First-principles data

Q: What does PBEsol give for Ag3LiCs2F6 in C2, no. 5?
A: The lowest optical phonon at the zone centre (negative if imaginary) is 14.09 cm⁻¹.

Q: What does PET-MAD-S 1.6 (machine-learned potential) give for MgPbSeS in I41md (on the lattice of MgCdSeS)?
A: The lowest optical phonon at the zone centre (negative if imaginary) is 45.52 cm⁻¹.